Computed values

Compound & System & Functional & Remark & Bader atomic charge of the Ni atom taking part in the reaction, at the transition state [e] & Bader atomic charge of the Ru atom taking part in the reaction, at the transition state [e] & Bader atomic charge of the C atom taking part in the reaction, at the transition state [e] \\
\hline
pristine NiSi(010) in the Pnma setting, where b is the smallest lattice parameter & reaction Ru(tmm)(CO)3 → Ru(tmm)(CO)2* + CO* (Ru(tmm)(CO)3 = tricarbonyl(trimethylenemethane)ruthenium) at a full inhibitor layer of butanethiol (bound by BuSH → C4H9S* + H*; 4.4 per nm²), A = 1.13 nm² per cell & r2SCAN+rVV10 & the slab has a lower form & -0.31 & 0.81 & 1.16 \\